Task: estimate the r2SCAN result for a crystalline MoRe/a-HfO2 gate stack, with 2 O/nm² at the interface (remark: a learned potential made the glass; this method failed its lab check).
Answer: Φm,eff 4.500 eV

Q: What does r2SCAN+rVV10 give for HfO2(010) (Pbca) on HfN(100) (Fm-3m) (remark: this method missed its lab check)?
A: The high-frequency relative permittivity ε∞ of the film normal to the interface is 4.88.

Task: estimate the r2SCAN result for the Ta2AlC/SiGe(100) metal-semiconductor junction.
Answer: interfacial energy 0.78 J/m2

Q: What does r2SCAN+rVV10 give for TaB2(0001) (P6/mmm) on Ta2O5(100) (C2/c) (remark: this method failed a lab check: work of separation)?
A: The work of separation is 2.67 J/m2.

Q: What does r2SCAN+rVV10 give for the HfN(100)/1L WS2 contact?
A: The unrelaxed work of separation W_sep is 1.163 J/m2, the height of the monolayer above the substrate surface is 2.831 Å, the WF of the contact is 2.268 eV and the change in vacuum level upon adsorption of the 2D material is 1.877 eV.

Task: estimate the r2SCAN+rVV10 result for R3m GeTe(11-20) on Fm-3m LiCl(100).
Answer: work of separation 0.23 J/m2, shortest interatomic distance across the interface 3.32 Å and interface dipole potential step ΔV 0.22 eV

Task: estimate the r2SCAN+rVV10 result for a vertical PdS2/WS2 heterostructure of monolayers.
Answer: interlayer adhesion energy 16.58 meV/Å², vdW gap width 3.243 Å and potential step due to the interface dipole -0.026 eV

Q: What does r2SCAN with HSE06 band edges give for IrO2 on GaN(0001) (remark: this method failed its lab check)?
A: The Schottky barrier height for electrons is 2.79 eV and the Schottky barrier height for holes is 0.37 eV.

Task: estimate the HSE06 result for I-42d CdSnAs2(110) on F-43m InP(110) (remark: not checked against measurements).
Answer: valence band offset ΔEv (positive if lower in InP) 0.49 eV and conduction band offset ΔEc (positive if lower in InP) -0.71 eV

Task: estimate the r2SCAN+rVV10 with HSE06 band edges result for MgPd(100) (Pm-3m)/BaMg2Bi2(10-11) (P-3m1) (remark: this method failed a lab check: a barrier's change between two metals on one substrate).
Answer: Schottky barrier height for electrons 0.41 eV

Q: What does r2SCAN give for NbIr on 3C-SiC(001)?
A: The interfacial energy is 1.84 J/m2.

Q: What does r2SCAN+rVV10 give for the TiTe2/1L TiS3 contact?
A: The unrelaxed work of separation W_sep is 0.286 J/m2, the height of the monolayer above the substrate surface is 3.506 Å, the WF of the contact is 5.010 eV and the change in vacuum level upon adsorption of the 2D material is 0.105 eV.

Task: estimate the r2SCAN result for the LaSe/InP(110) metal-semiconductor junction.
Answer: interfacial energy 0.27 J/m2

Task: estimate the r2SCAN result for the Cr3Si/Si(111) metal-semiconductor junction, with interfacial H.
Answer: interfacial energy 1.48 J/m2

Task: estimate the r2SCAN+rVV10 result for Pbca HfO2(010) on Im-3m Ta(100) (remark: this method missed its lab check).
Answer: total (electronic + ionic) out-of-plane dielectric constant of the film 22.6

Task: estimate the r2SCAN+rVV10 with HSE06 band edges result for F-43m BP(110) on Fm-3m SrTe(100).
Answer: valence band offset ΔEv (positive if lower in SrTe) 0.16 eV and conduction band offset ΔEc (positive if lower in SrTe) -0.09 eV

Q: What does r2SCAN+rVV10 give for SrSn(010) (Cmcm) on PtSb(10-10) (P6_3/mmc)?
A: The work of separation is 1.07 J/m2, the shortest interatomic distance across the interface is 3.05 Å and the contact potential difference Φ(SrSn) − Φ(PtSb) is -2.55 eV.

Q: What does r2SCAN with HSE06 band edges give for a crystalline MoTiN2/a-ZrO2 gate stack (remark: a learned potential made the glass; doubtful)?
A: The Schottky barrier height for holes is 4.202 eV.

Q: What does r2SCAN+rVV10 give for BiITe on ZrNCl?
A: The interlayer adhesion energy is 11.20 meV/Å², the vdW gap width is 3.577 Å and the potential step due to the interface dipole is 0.063 eV.

Q: What does r2SCAN give for the ScP/4H-SiC(000-1) metal-semiconductor junction?
A: The interfacial energy is 2.03 J/m2.

Q: What does dielectric-dependent PBE0 give for amorphous Pr1O0.91N0.39 on Si (remark: a learned potential made the glass; this method failed its lab check; 4f levels left out)?
A: The computed insulator band gap is 2.898 eV.

Task: estimate the a dielectric-dependent hybrid+SOC result for the β-Ga2O3–β-AlGaO3 heterointerface on β-Ga2O3(001) (remark: this method failed a lab check: barrier for holes).
Answer: valence band offset ΔEv (positive if lower in β-AlGaO3) 0.140 eV

Task: estimate the r2SCAN+rVV10 with HSE06 band edges result for LaAlO3(11-20) (R-3c)/Li2Se(110) (Fm-3m).
Answer: valence band offset ΔEv (positive if lower in Li2Se) -2.08 eV and conduction band offset ΔEc (positive if lower in Li2Se) -0.51 eV

Task: estimate the r2SCAN+rVV10 with HSE06 band edges result for F-43m AlAs(100) on F-43m InAs(110).
Answer: valence band offset ΔEv (positive if lower in InAs) -0.64 eV and conduction band offset ΔEc (positive if lower in InAs) 1.05 eV

Q: What does r2SCAN+rVV10 with HSE06 band edges give for P63/mmc Ti2AlN(0001) on P63/mmc Al5C3N(0001) (remark: this method failed a lab check: a barrier's change between two metals on one substrate)?
A: The Schottky barrier height for electrons is 0.30 eV and the Schottky barrier height for holes is 2.01 eV.

Task: estimate the r2SCAN+rVV10 with HSE06 band edges result for the interface between Pt(111) and fluorite-structured SrF2(111).
Answer: Schottky barrier height for electrons 4.71 eV

Task: estimate the r2SCAN result for RuGa on β-Ga2O3(010).
Answer: interfacial energy 1.42 J/m2

Q: What does r2SCAN+rVV10 give for ScS(100) (Fm-3m) on ScN(100) (Fm-3m) (remark: this method failed a lab check: work of separation)?
A: The work of separation is 0.77 J/m2.

Q: What does r2SCAN+rVV10 give for ScSe(100) (Fm-3m) on Rb2P3(011) (Fmmm)?
A: The shortest interatomic distance across the interface is 2.61 Å and the interface dipole potential step ΔV is 1.52 eV.

Task: estimate the r2SCAN+rVV10 result for P63/mmc Mo2GaC(10-10) on I-42d CdSnAs2(101) (remark: this method failed a lab check: work of separation).
Answer: work of separation 1.27 J/m2

Task: estimate the r2SCAN result for the WSi2/Si(100) metal-semiconductor junction, with interfacial N.
Answer: interfacial energy 1.55 J/m2

Q: What does r2SCAN+rVV10 give for I-42d ZnSnAs2(110) on I-42d ZnSnP2(110)?
A: The work of separation is 1.77 J/m2, the shortest interatomic distance across the interface is 2.34 Å and the interfacial dipole shift is -0.10 eV.